Calculated properties

According to CCSD(T)//ωB97X-D3(BJ), the appearance of I⁺ from gaseous GeBrI3 under electron impact (co-products: GeBrI2 + 2 e⁻) (remark: not checked against measurements) has a 0 K thermochemical threshold energy of 12.56 eV. At the ωB97M-V//ωB97X-D3(BJ) level, the gas-phase dissociative ionization e⁻ + AuMe(PMe3) → AuMe + PMe3⁺ + 2 e⁻ (remark: not checked against measurements) shows a 0 K thermochemical threshold energy of 9.79 eV.